cleavage of the Ga–P bond by HBr in water for the Ga(OH)2(H2O)-PH2 cluster model of GaP, 3 further explicit waters, etchant at 1 mol/L, its parts already together, a path on which the metal first binds the new group by ωB97M-V/C-PCM//B3LYP-D4 (remark: this method missed its lab check; the vibrations don't confirm a saddle; includes the metal's uptake of water; the metal may hold too few waters) => Gibbs energy of the first transition state relative to the separated reactants (Ga-Br forms, 25 °C) -35.5 kJ/mol
amorphous In-Zn oxide (In:Zn = 1:3), Zn atom (bonded to 4 O; 2.40 Å from the defect) at interstitial H (charge +1; as a hydroxyl; nearest metals Zn at 2.4 Å, Zn at 2.4 Å, Zn at 2.5 Å, Zn at 2.5 Å and In at 3.0 Å) by LAK on r2SCAN geometries (remark: such values missed their lab check; a learned potential made the glass; includes a lasting rearrangement of the glass; the sign means little, as η is near 1) => quadrupole coupling C_Q of ⁶⁷Zn 21.9 MHz
Ge(OH)3–OGe(OH)3 + H2O (aqueous Ge–O cleavage, GeO2 cluster model), 4 further explicit waters, in pure water, associative path by r2SCAN-D4/SMD//B3LYP-D4 (remark: this method missed its lab check) => Gibbs energy barrier at 25 °C (largest rise from the reactants or any minimum reached first) 33.4 kJ/mol, log10 of the Eyring rate per bond in s⁻¹ (25 °C, in pure water) 6.9
cleavage of hydrogen from surface-bound CHCHCH, with CHCHC and H both staying adsorbed, on NiAl(100) terminated by aluminum by rev-vdW-DF2 => C-H distance in the transition state (breaking bond) 1.82 Å, magnitude of the transition state's imaginary frequency (rigid slab) 1243 cm-1, net Bader charge on the adsorbate in the transition state -2.81 e, zero-point correction to the forward barrier -0.22 eV
reaction H2O* + O* → 2 OH* on Ni/Si-terminated NiSi(111) precovered with 13.0 O per nm², 1.16 nm² cell by optB88-vdW//rev-vdW-DF2 (remark: the same calculation in rev-vdW-DF2 missed its lab check on clean surfaces' barriers; the surface itself rearranges; the layer rearranges into a lower form than its reference; an adsorbed state may be short-lived; the layer has a lower arrangement that the search missed; may include a further rebuilding of the surface; the products may have a lower form, or attract; the top lies below the separated reactants or products) => reverse activation barrier from the separately adsorbed products -0.60 eV
indium gallium zinc oxide InGaZnO4 (space group P2/m), Ga-site Ir, Ga and Zn ordered in rows, charge 0, spin 1, about Cs symmetry, nucleus: O with 1 Ga at 1.86 Å, 1 Zn at 1.99 Å and 1 Ir at 2.02 Å, 2.02 Å from the atom with the most spin, mean of 2 alike by r2SCAN on HSE06 geometries (remark: in a test radical the isotropic part was over 25% off the all-electron value) => isotropic ¹⁷O hyperfine coupling a -27.7 MHz, axial ¹⁷O hyperfine coupling b (A∥ = a + 2b) 4.98 MHz
single interstitial B atom in a-Ru50Zr50, relaxed from the largest voids, mean over sites by PBEsol on r2SCAN geometries (remark: not checked against measurements; a learned potential made the glass) => solution energy (against bulk B) -0.81 eV, solution energy at the easiest hop's saddle (against bulk B) -0.05 eV
gaseous Yb(C12H26N5)(C5H5)2 (C12H26N5 has SMILES CC(C)N=C(N=C(N(C)C)N(C)C)[N-]C(C)C), from the crystal with space group P-1, 2 formula units per primitive cell by rev-vdW-DF2 => dipole moment 6.31 D, mean Yb-N bond length 2.265 Å, mean Yb-C bond length 2.614 Å
hydroxyl-covered monoclinic ZrO2(-111) with a bridging OH density of 4.5 × 10¹⁴ cm⁻², surface Zr atom (bonded to 6 O, and to Cl of the adsorbate; 1.5 Å below the adsorbate-free surface's top heavy atom; one of 2 alike) beside intact adsorbed AlCl3, coverage 0.75 per nm² by HSE06 ΔSCF on r2SCAN+rVV10 geometries (remark: its lab check passed, but had no case like this; its calibration, in a metal, may not carry over; a bond of the surface opens; less sure for a transition metal in a compound) => core-level Zr 3d5/2 binding energy (from the vacuum level of the adsorbate-free surface, calibrated to one measured line) 186.18 eV
gas-phase ion-pair formation e⁻ + Ru(CO)2(tBu-dad) → Ru(CO)2⁺ + tBu-dad⁻ + e⁻, tBu-dad: 1,4-di-tert-butyl-1,4-diazabutadiene by B2GP-PLYP-D3(BJ)//ωB97X-D3(BJ) (remark: not checked against measurements; a ground state's spin is unsure) => thermochemical threshold energy at 0 K 10.48 eV
cubic Sc2O3 (space group Ia-3), In on Sc's site next to a vacancy of Sc, in the lowest form on its migration path by HSE06 (remark: a rival form or path lies close; not checked against measurements) => lowest principal value of the elastic dipole (positive if it expands the crystal) (charge -3, Fermi level at the valence band top) 12.0 eV, middle principal value of the elastic dipole (positive if it expands the crystal) (charge -3, Fermi level at the valence band top) 14.0 eV, highest principal value of the elastic dipole (positive if it expands the crystal) (charge -3, Fermi level at the valence band top) 20.8 eV
In_W substitutional defect in amorphous W2C, mean over sites by r2SCAN (remark: not checked against measurements; a learned potential made the glass) => substitution energy (against bulk In and bulk W) 1.76 eV
cleavage of hydrogen from surface-bound CH3CHC, with CH2CHC and H both staying adsorbed, on Mo5Si3(110) terminated by silicon by RPBE//rev-vdW-DF2 (remark: not checked against measurements) => reaction energy (each species adsorbed separately) 0.11 eV
P_Ta substitutional defect in amorphous Ta40W35Si25, mean over sites by PBEsol on r2SCAN geometries (remark: not checked against measurements; a learned potential made the glass; only 2 sites gave a value) => substitution energy (against bulk P and bulk Ta) 0.82 eV
Cl-capped Ge(111) (Cl:Ge = 1:1 in the top layer) carrying 1.6 adsorbed O per nm², removal of one surface atom as GeCl(g), 1.25 nm² cell by r2SCAN+rVV10 (remark: not checked against measurements; a rebuilt layer, which a real surface needn't reach; an upper bound) => removal energy (at the easiest site found, with any ligands taken from the surface) 3.99 eV
amorphous Ga-Zn mixed oxide with a molar Ga-to-Zn ratio of 1:5, O atom (neighbours Ga at 1.87 Å (which has 4 O), Zn at 1.89 Å (3 O), Zn at 1.99 Å (4 O), Zn at 2.37 Å (4 O); 2.66 Å from the defect) at an O vacancy (charge +2; the missing O was bonded to 1 Ga and 2 Zn; nearest metals Zn at 2.2 Å, Zn at 2.3 Å, Ga at 2.7 Å, Ga at 3.1 Å and Zn at 3.3 Å) by LAK with a full core hole on r2SCAN geometries (remark: such values missed their lab check; a learned potential made the glass; includes a lasting rearrangement of the glass) => shift of the onset of the O K-edge absorption (relative to the same atom without the defect) -0.28 eV, shift of the centroid of the O K-edge absorption (relative to the same atom without the defect) 0.00 eV